crystal & symmetry & theory & result \\
\hline
AuI$_{2}$Br & P4$_{1}$2$_{1}$2 & r²SCAN+rVV10 & density 6.51 g cm⁻³; signed distance to the hull of all other phases (positive above) 14 meV atom⁻¹; cohesive energy (E$_{coh}$) 2.13 eV atom⁻¹ \\
Al$_{4}$Si$_{4}$C$_{7}$ & R$\bar{3}$m & r²SCAN+rVV10 & density 3.11 g cm⁻³; signed distance to the hull of all other phases (positive above) 75 meV atom⁻¹; cohesive energy (E$_{coh}$) 6.08 eV atom⁻¹ \\
BaMg2Se3 & Cc & PBEsol & E$_{form}$ -1.4 eV atom⁻¹ \\
KYSiS$_{4}$ & P2$_{1}$ & r²SCAN+rVV10 & conduction-band effective mass 1.40 m0 \\